{"compound": "CuHfN2", "space_group": "P3m1", "method": "r²SCAN", "remark": "without LO-TO splitting", "ω_max(Γ) [cm^-1]": 655}
{"compound": "Al3Y", "space_group": "Pm-3m", "system": "constrained to the Mg3Y lattice", "method": "WC", "remark": "without LO-TO splitting", "ω_max(Γ) [cm^-1]": 177}